First-principles data

| crystal | space group | functional | v$_{F}$ (rms) [10⁵ m/s] | ħω_p,a [eV] | Drude plasma frequency for E ∥ b [eV] | ω$_{p}$,c [eV] |
|---|---|---|---|---|---|---|
| Ti$_{2}$ZnIn | P4/mmm | r²SCAN | 5.52 | 4.00 | 4.00 | 2.01 |